Calculated properties

crystal & space group & case & theory & E$_{surf}$ [J/m²] \\
\hline
YCo3Ni2 & P6/mmm & (10-11) surface & r2SCAN & 2.1 \\
Ga$_2$SnTe(110) surface & #122 & - & r²SCAN+rVV10 & 0.6 \\
Cs$_2$Bi$_2$O$_5$(011) surface & #74 & - & r2SCAN & 0.3 \\
RuCu$_2$Ga$_7$(101) surface & #128 & - & r2SCAN & 1.0 \\
Hf$_5$Al$_3$C(10$\bar{1}$1) surface & #193 & - & r2SCAN & 2.1 \\
Na$_2$Zn$_2$Si$_2$O$_7$(100) surface & #40 & - & r2SCAN & 0.7 \\
TlCu$_4$S$_3$(001) surface & #123 & - & r2SCAN & 0.2 \\
BaTi$_2$As$_2$O(001) surface & #123 & - & r2SCAN & 0.6 \\